{"compound": "α-quartz SiO2", "space_group": "P3221", "system": "C on Si's site next to interstitial H, net spin 1 μB at charge 0 and 0 μB at charge -1, in a metastable form at charge 0", "method": "HSE06 hybrid DFT", "remark": "one charge is never the lowest (negative U)", "(-/0) charge transition level above the VBM [eV]": 4.59, "(-/0) charge transition level below the CBM [eV]": 3.23}
{"compound": "rhombohedral Bi2Se3", "space_group": "R-3m", "system": "interstitial As", "method": "r²SCAN+rVV10 with HSE06 band edges", "remark": "a lower state may be missing; spin-orbit coupling matters here, and is left out; a charge may not be stable; this method missed its lab check", "(-/3+) charge transition level above the VBM [eV]": 0.72, "(-/3+) charge transition level below the CBM [eV]": 0.09}
{"compound": "BN", "space_group": "F-43m", "system": "Be on B's site next to a vacancy of N, in its lowest form at each charge", "method": "DD-r²SCAN", "remark": "not checked against measurements", "(0/+) charge transition level above the VBM [eV]": 1.57, "pressure coefficient of ε(+1/0) − EV [meV/GPa]": -18, "pressure derivative of the (+1/0) level depth below the conduction-band minimum [meV/GPa]": 22}
{"compound": "4H-CSi", "system": "Si-site Ga paired with a Si vacancy (GaSi–VSi), both defect sites at hexagonal (h) Si positions, net magnetization 2 μB in charge state -1 and 3 μB in charge state -2", "method": "DD-r²SCAN", "remark": "the same atoms are lower as another defect; the spin is unsure; may be a broken-symmetry spin state; the pair isn't bound at some charges", "(2-/-) charge transition level above the VBM [eV]": 1.93, "(2-/-) charge transition level below the CBM [eV]": 1.57}
{"compound": "wurtzite AlN", "space_group": "P6₃mc", "system": "Al-site Ir (IrAl), total magnetic moment 3 μB for q = -1 and 2 μB for q = -2", "method": "DD-r²SCAN", "(2-/-) charge transition level above the VBM [eV]": 4.88, "(2-/-) charge transition level below the CBM [eV]": 1.77}
{"compound": "3R-MoS₂", "space_group": "R3m", "system": "S-site I (IS), at the 3a Wyckoff position with 3 Mo nearest neighbours, average distance 2.40 Å", "method": "HSE06 hybrid DFT", "remark": "a charge may not be stable; this method missed its lab check", "(-/0) charge transition level above the VBM [eV]": 1.23, "(-/0) charge transition level below the CBM [eV]": 0.07}
{"compound": "α-Al2O3", "space_group": "R-3c", "system": "Ca on Al's site next to N on O's site, in its lowest form at each charge", "method": "DD-r²SCAN", "remark": "its two charges lie on unlike sites or axes; not checked against measurements", "(-/0) charge transition level above the VBM [eV]": 3.09, "pressure coefficient of ε(0/-1) − EV [meV/GPa]": 4, "pressure derivative of the (0/-1) level depth below the conduction-band minimum [meV/GPa]": 46}
{"compound": "AlAs₈Ga₇", "space_group": "F4̄3m", "system": "As-site O (OAs), ordered alloy, 16e site, 1 Al + 3 Ga neighbours at a mean 2.45 Å", "method": "r²SCAN with HSE06 band edges", "remark": "spin-orbit coupling matters here, and is left out; this method missed its lab check", "(-/+) charge transition level above the VBM [eV]": 0.89, "(-/+) charge transition level below the CBM [eV]": 0.59}
{"compound": "self-trapped holes (a peroxide at charge +2) in amorphous In-Ga-Zn oxide (In:Ga:Zn = 5:1:3)", "system": "mean over sites at the top of the valence band", "method": "r2SCAN meta-GGA", "remark": "a learned potential made the glass; not checked against measurements, and a related check on crystals missed", "(0/2+) charge transition level above the VBM [eV]": -0.08}
{"compound": "Si-I", "system": "Sb on a lattice site paired with C at an interstitial site (Sb(Si)–Cᵢ), total magnetic moment 0 μB for q = +1 and 1 μB for q = 0", "method": "r2SCAN meta-GGA", "remark": "this method missed its lab check", "(0/+) charge transition level above the VBM [eV]": 0.37, "(0/+) charge transition level below the CBM [eV]": 0.40}
{"compound": "extra Ni atom in amorphous sp²-bonded BN", "system": "averaged over cells with only the lowest-energy site of each counted", "method": "r²SCAN+rVV10 on r²SCAN geometries", "remark": "not checked against measurements; the glass is a bond-switching model", "(0/+) charge transition level above the VBM [eV]": 1.06}
{"compound": "zinc-blende TeZn", "system": "Zn-site Ge (GeZn), minimum-energy configuration at every charge state", "method": "r2SCAN meta-GGA", "remark": "not checked against measurements", "(0/+) charge transition level above the VBM [eV]": 0.58, "pressure coefficient of ε(+1/0) − EV [meV/GPa]": 16, "pressure derivative of the (+1/0) level depth below the conduction-band minimum [meV/GPa]": 85}
{"compound": "zinc-blende InP", "space_group": "F-43m", "system": "Ir on In's site, in its lowest form at each charge", "method": "r2SCAN meta-GGA", "remark": "the spin is unsure", "(0/+) charge transition level above the VBM [eV]": 0.54, "pressure coefficient of ε(+1/0) − EV [meV/GPa]": -8, "pressure derivative of the (+1/0) level depth below the conduction-band minimum [meV/GPa]": 93}
{"compound": "O₆Pb₂TiZr", "space_group": "R3m", "system": "Pd at an interstitial site (Pdᵢ)", "method": "HSE06 hybrid DFT", "remark": "a lower state may be missing; less sure for a partly filled d or f shell; a charge may not be stable; the host's gap is unsure; this method missed its lab check", "(3+/4+) charge transition level above the VBM [eV]": 0.77, "(3+/4+) charge transition level below the CBM [eV]": 3.15, "(2+/3+) charge transition level above the VBM [eV]": 0.92, "(2+/3+) charge transition level below the CBM [eV]": 3.00}
{"compound": "Al7BN8", "space_group": "Cm", "system": "interstitial Ta, an ordered alloy", "method": "G0W0@r²SCAN + r²SCAN relaxation energies", "remark": "a lower state may be missing; spin-orbit coupling matters here, and is left out; less sure for a partly filled d or f shell; a charge may not be stable; the carriers may be the host's own; the host's gap may be too narrow; not converged with the cell's size; not checked against measurements", "(2-/-) charge transition level above the VBM [eV]": 5.47}
{"compound": "CdMg₃Te₄", "space_group": "P4̄3m", "system": "B at an interstitial site (Bᵢ), alloy with an ordered atomic arrangement", "method": "DD-RSH-CAM", "remark": "a lower state may be missing; spin-orbit coupling matters here, and is left out; this method missed its lab check", "(+/3+) charge transition level above the VBM [eV]": 1.22, "(+/3+) charge transition level below the CBM [eV]": 2.14, "(0/+) charge transition level above the VBM [eV]": 2.04, "(0/+) charge transition level below the CBM [eV]": 1.32, "(-/0) charge transition level above the VBM [eV]": 2.53, "(-/0) charge transition level below the CBM [eV]": 0.82}
{"compound": "AlInP₂", "space_group": "P4̄m2", "system": "In-site Ni (NiIn)", "method": "r²SCAN with HSE06 band edges", "remark": "less sure for a partly filled d or f shell; this method missed its lab check", "(-/0) charge transition level above the VBM [eV]": 0.76, "(-/0) charge transition level below the CBM [eV]": 1.50, "(2-/-) charge transition level above the VBM [eV]": 1.86, "(2-/-) charge transition level below the CBM [eV]": 0.40}
{"compound": "S₃SeZn₄", "space_group": "P4̄3m", "system": "Ta at an interstitial site (Taᵢ), alloy with an ordered atomic arrangement", "method": "r²SCAN with HSE06 band edges", "remark": "a lower state may be missing; spin-orbit coupling matters here, and is left out; less sure for a partly filled d or f shell; the host's gap may be too narrow", "(+/2+) charge transition level above the VBM [eV]": 2.06, "(+/2+) charge transition level below the CBM [eV]": 0.97, "(-/+) charge transition level above the VBM [eV]": 2.48, "(-/+) charge transition level below the CBM [eV]": 0.56}
{"compound": "MgSe₂Zn", "space_group": "P4̄m2", "system": "Mo at an interstitial site (Moᵢ), alloy with an ordered atomic arrangement", "method": "G0W0@r²SCAN + r²SCAN+rVV10 relaxation energies", "remark": "a lower state may be missing; less sure for a partly filled d or f shell; the host's gap may be too narrow; not converged with the cell's size; not checked against measurements", "(0/+) charge transition level above the VBM [eV]": 2.88}
{"compound": "InGaZnO4", "space_group": "P2/m", "system": "Al on Ga's site next to interstitial F, with its cations ordered, net spin 3 μB at charge +2 and 2 μB at charge +1", "method": "HISS", "remark": "the same atoms are lower as another defect; this method missed its lab check", "(+/2+) charge transition level above the VBM [eV]": 0.55, "(+/2+) charge transition level below the CBM [eV]": 3.50}
{"compound": "anatase O₂Ti", "space_group": "I4₁/amd", "system": "Ti-site Er (ErTi)", "method": "DD-RSH-CAM", "remark": "a charge may not be stable; this method missed its lab check; 4f levels left out", "(0/+) charge transition level above the VBM [eV]": 1.63, "(0/+) charge transition level below the CBM [eV]": 3.03}
{"compound": "β-Ga2O3", "space_group": "C2/m", "system": "S on O's site next to Zn on Ga's site, in its lowest form at each charge", "method": "r2SCAN meta-GGA", "remark": "its two charges lie on unlike sites or axes; not checked against measurements", "(+/3+) charge transition level above the VBM [eV]": 0.78, "pressure coefficient of ε(+3/+1) − EV [meV/GPa]": -20, "pressure derivative of the (+3/+1) level depth below the conduction-band minimum [meV/GPa]": 66}
{"compound": "HfO₂", "space_group": "Pca2₁", "system": "Hf-site Sc (ScHf), total magnetic moment 2 μB for q = +1 and 1 μB for q = 0", "method": "HSE06 hybrid DFT", "remark": "the same atoms are lower as another defect; the host itself traps this carrier about as well", "(0/+) charge transition level above the VBM [eV]": 0.52, "(0/+) charge transition level below the CBM [eV]": 5.57}
{"compound": "HfO₄Zr", "space_group": "Pc", "system": "N at an interstitial site (Nᵢ), μ_tot(q = +3) = 0 μB, μ_tot(q = +2) = 1 μB, q = +3 in a metastable atomic configuration", "method": "HISS", "remark": "this method missed its lab check", "(2+/3+) charge transition level above the VBM [eV]": 1.49, "(2+/3+) charge transition level below the CBM [eV]": 5.01}